DFT results

- orthorhombic Sr9Cd4Bi9 in Pbam, under biaxial strain of -1% in the (010) plane: r²SCAN+D3(BJ) volume 33.9 Å³ per atom
- Hf2V3Os in R-3m: MACE-MPA-0 (machine-learned potential) bulk modulus 173 GPa
- rhombohedral Rh4Fe in R-3m, under 4 GPa pressure: TASK density of states within about 0.2 eV of the Fermi level 1.142 states/eV per atom
- cubic Zr6GeSb in Pm-3: DFT-PBEsol energy of formation -0.45 eV per atom
- hexagonal Nb4ZnC2As in P-6m2, under biaxial strain of +1.5% in the (0001) plane: DFT-r2SCAN density of states within about 0.2 eV of the Fermi level 0.334 states/eV per atom, energy relative to the unstrained cell 6.410 meV/atom, mean in-plane stress, positive in tension 4.677 GPa
- orthorhombic NbVO4 in Pmc21: DFT-r2SCAN theoretical band gap 0.56 eV
- orthorhombic TaMnNi5Rh in Pmmm, uniaxial [010] strain of -1.6%: DFT-PBEsol volume 11.7 Å³ per atom
- Li4HF3 in Pm-3m, -1.5% uniaxial strain along [111]: HSE06+BSE binding energy of the lowest direct exciton 1.672 eV, energy of the lowest bright exciton 7.023 eV, refractive index at 589 nm with excitons 1.597
- ZrTaN2 in Pmma, on the lattice of TaNbN2: WC theoretical band gap 0.00 eV
- monoclinic Co2Pd2Ni3 in Cm: MACE-MPA-0 (machine-learned potential) (remark: without LO-TO splitting) top optical phonon 228 cm⁻¹
- orthorhombic ZnSiSb2 in Pna21: BLYP+D3(BJ) theoretical band gap 0.50 eV
- D022 TaPd3 in I4/mmm, uniaxial [100] strain of +2.4%: DFT (LDA) density of states within about 0.2 eV of the Fermi level 0.378 states/eV per atom, mean Fermi velocity 5.111 10⁵ m/s
- tetragonal ordered Hf0.5Ti0.5Zr2Ga2 in P4/m: HISS density of states within about 0.2 eV of the Fermi level 0.375 states/eV per atom, spin polarisation near the Fermi level 1.09 %, largest spin moment on one atom 1.599 μB
- CsPrCdSe3 in Cmcm, -3% biaxial strain in the (001) plane: MACE-MPA-0 (machine-learned potential) energy relative to the unstrained cell 9.422 meV/atom, mean in-plane stress, positive in tension -1.526 GPa
- cubic Cs2NaYbCl6 in Fm-3m, under biaxial strain of -1.2% in the (001) plane: DFT-PBEsol volume 29.0 Å³ per atom
- hexagonal CaHgGe in P63/mmc: DFT-PBEsol volume 23.6 Å³ per atom
- monoclinic ordered Ag4Al1.5Ga1.5 in Pm, 67% unlike-species pairs, Pm ordering: DFT-PBEsol density of states within about 0.4 eV of the Fermi level 0.283 states/eV per atom
- tetragonal CsRbPtH4 in I-4m2: mBJ (remark: doubtful) hole mass (harmonic mean over directions) 9.257 m_e
- tetragonal Zr2RuPt3Si4 in P-4m2, under 5 GPa pressure: DFT-HSE06 density of states within about 0.2 eV of the Fermi level 0.252 states/eV per atom
- Al2Te2ClBr in Cm: rVV10 volume 32.1 Å³ per atom
- rhombohedral KAg2PCl6 in R3: vdW-DF2 (remark: doubtful) hole mass (harmonic mean over directions) 2.001 m_e
- orthorhombic BaP2O4H4 in Ccce, uniaxial [001] strain of +1%: HSE06+D3(BJ) theoretical smallest direct gap 6.696 eV, hole mass (harmonic mean over directions) 1.590 m_e
- trigonal SnCd2STe2 in P-3m1: DFT-r2SCAN density 6.550 g/cm³, mean distance to the nearest neighbour 2.946 Å, lattice constant a 4.223 Å, lattice constant c 10.36 Å, mean distance from the Cd site to its 6 nearest neighbours 2.933 Å
- monoclinic KLiCdO2 in C2/m: r²SCAN50+SOC theoretical band gap 5.69 eV
- tetragonal Nb7Mo in I4/mmm: PET-OMat-S (machine-learned potential) (remark: without LO-TO splitting) top optical phonon 229 cm⁻¹
- LaScAl2O6 in P4/mmm: mBJ mean electron mass 1.28 electron masses
- Gd3AlO in P-4m2, at 3 GPa: DFT-PBEsol change in volume -3.248 %
- orthorhombic Hg2MnPN4 in Fmm2: DFT-HSE06 volume 12.8 Å³ per atom
- hexagonal Zr6ZnBi2 in P-62m: SOGGA11 theoretical band gap 0.00 eV
- triclinic GaB4As3PSb in P1: PBE0 theoretical smallest direct gap 3.063 eV
- laitakarite (Bi4Se3) in R-3m, uniaxial [11-20] strain of +2.4%: r²SCAN+D3(BJ) theoretical band gap 0.00 eV
- tetragonal MgCoGa in P4/nmm: DFT-r2SCAN bulk modulus 82 GPa